First-principles data

formula  space group  method  remark  surface energy [J m⁻²]
Ge$_2$AsS$_2$(60$\bar{1}$) surface  C2/m  r2SCAN+D4  perhaps lowered by a distortion  0.16